Crystal  Symmetry  Functional  Result
tetragonal La5Ru2Ag  I4/mcm, tetragonal  DFT (r2SCAN)  nearest-neighbour La–Ru distance 2.86 angstrom; nearest-neighbour La–Ag distance 3.44 angstrom
monoclinic Rb2AuF6  C2/m, monoclinic  DFT (r2SCAN)  nearest-neighbour Au–F distance 1.94 angstrom; nearest-neighbour Rb–F distance 2.87 angstrom
hexagonal Y8Co  P-62m, hexagonal  DFT (r2SCAN)  nearest-neighbour Y–Co distance 2.84 angstrom; Y–Y nearest-neighbor distance 3.40 angstrom
hexagonal MnV3S8  P63mc, hexagonal  DFT (r2SCAN)  nearest-neighbour V–S distance 2.31 angstrom; nearest-neighbour Mn–S distance 2.33 angstrom
triclinic LiWF6  P-1, triclinic  r2SCAN+U  nearest-neighbour W–F distance 1.89 angstrom; nearest-neighbour Li–F distance 2.00 angstrom
BiAlO3  P4mm  DFT (r2SCAN)  nearest-neighbour Al–O distance 1.77 angstrom; nearest-neighbour Bi–O distance 2.32 angstrom
rhombohedral NaAm3TaO6  R-3c, rhombohedral  DFT (r2SCAN)  nearest-neighbour Ta–O distance 2.02 angstrom; nearest-neighbour Na–O distance 2.38 angstrom; nearest-neighbour Am–O distance 2.46 angstrom
cubic ZrCo4Ga  F-43m, cubic  DFT (r2SCAN)  Co–Co nearest-neighbor distance 2.40 angstrom; nearest-neighbour Co–Ga distance 2.82 angstrom; nearest-neighbour Zr–Co distance 2.82 angstrom
triclinic Li2PbSnCl8  P-1, triclinic  r2SCAN+rVV10  nearest-neighbour Li–Cl distance 2.34 angstrom; nearest-neighbour Sn–Cl distance 2.41 angstrom; nearest-neighbour Pb–Cl distance 2.83 angstrom
orthorhombic SrAg2Au  Cmcm, orthorhombic  DFT (r2SCAN)  Ag–Ag nearest-neighbor distance 2.83 angstrom; nearest-neighbour Ag–Au distance 2.87 angstrom; nearest-neighbour Sr–Au distance 3.11 angstrom
CrB-type ZrNi  -  DFT (r2SCAN)  Ni–Ni nearest-neighbor distance 2.62 angstrom; nearest-neighbour Zr–Ni distance 2.66 angstrom
ZnTiSb(PO4)3  R3c  DFT (r2SCAN)  nearest-neighbour P–O distance 1.50 angstrom; nearest-neighbour Ti–O distance 1.90 angstrom; nearest-neighbour Zn–O distance 2.11 angstrom; nearest-neighbour Sb–O distance 2.14 angstrom
NbNiIn  F-43m  DFT (r2SCAN)  nearest-neighbour Nb–Ni distance 2.58 angstrom; nearest-neighbour Ni–In distance 2.58 angstrom
rhombohedral Cu4Ti7S16  R3m, rhombohedral  DFT (r2SCAN)  nearest-neighbour Cu–S distance 2.23 angstrom; nearest-neighbour Ti–S distance 2.36 angstrom
monoclinic Cs2Bi2US6  C2/m, monoclinic  r2SCAN+rVV10  nearest-neighbour U–S distance 2.72 angstrom; nearest-neighbour Bi–S distance 2.83 angstrom; nearest-neighbour Cs–S distance 3.49 angstrom
tetragonal YIr2Al9  I41/amd, tetragonal  DFT (r2SCAN)  nearest-neighbour Ir–Al distance 2.58 angstrom; nearest-neighbour Y–Al distance 3.27 angstrom
triclinic BiV5O10  P1, triclinic  r2SCAN+U  nearest-neighbour V–O distance 1.76 angstrom; nearest-neighbour Bi–O distance 2.32 angstrom
NaLiMnTe2  P3m1  r2SCAN+rVV10  nearest-neighbour Mn–Te distance 2.69 angstrom; nearest-neighbour Li–Te distance 2.72 angstrom; nearest-neighbour Na–Te distance 3.15 angstrom
tetragonal MoNi12Ga3  P4/mmm, tetragonal  DFT (r2SCAN)  nearest-neighbour Ni–Ga distance 2.47 angstrom; Ni–Ni nearest-neighbor distance 2.49 angstrom; nearest-neighbour Mo–Ni distance 2.51 angstrom
orthorhombic ZrFeAl3  Pnma, orthorhombic  DFT (r2SCAN)  nearest-neighbour Fe–Al distance 2.37 angstrom; nearest-neighbour Zr–Fe distance 2.84 angstrom
Y5AgZn4  P4/mmm  DFT (r2SCAN)  nearest-neighbour Y–Zn distance 3.08 angstrom; nearest-neighbour Y–Ag distance 3.14 angstrom
tetragonal BaMnFeP2  I-4m2, tetragonal  DFT (r2SCAN)  nearest-neighbour Fe–P distance 2.36 angstrom; nearest-neighbour Mn–P distance 2.36 angstrom; nearest-neighbour Ba–P distance 3.40 angstrom
monoclinic HgSn4Br8  C2/m, monoclinic  r2SCAN+rVV10  nearest-neighbour Sn–Br distance 2.74 angstrom; nearest-neighbour Hg–Br distance 3.97 angstrom
orthorhombic TiRh  Cmmm, orthorhombic  DFT (r2SCAN)  nearest-neighbour Ti–Rh distance 2.64 angstrom